Crystal	Case	Functional	Remark	Initial-state Ga 1s core-level binding energy shift relative to the Ga average in the defect-free film [eV]	Ga 1s binding energy shift without final-state effects, relative to the same atom in the absence of the defect [eV]
amorphous In-Ga-Zn oxide (In:Ga:Zn = 1:4:1)	Ga atom (neighbours O at 1.84, 1.88, 1.93, 1.94 and 2.17 Å; nearest metal Zn at 2.90 Å; 2.62 Å from the defect) at interstitial H (charge +1; as a hydroxyl; nearest metals Zn at 2.5 Å, Ga at 2.5 Å, Ga at 2.6 Å, Zn at 2.6 Å and Ga at 2.7 Å)	r2SCAN meta-GGA	not checked against measurements; a learned potential made the glass; without the cell's charged background, about 0.2 eV higher per unit of positive charge; with the core hole its sign may differ	0.22	0.39